Computed values

Q: What does PBEsol ΔSCF on r2SCAN+rVV10 geometries give for a C atom (in C9H17HfN2; bonded to H, 2 C and Hf; one of 5 alike) of the adsorbed product of the step HfCp(NMe2)3 → Hf(C5H5)(NMe2)2* + NMe2* on clean monoclinic HfO2(-111) surface (surface coverage 0.76 nm⁻²) (remark: not checked against measurements; the product may have lower forms)?
A: The BE(C 1s) − BE(C 1s of C bonded to H, 2 C and Hf in gaseous HfCp(NMe2)3) is 0.04 eV.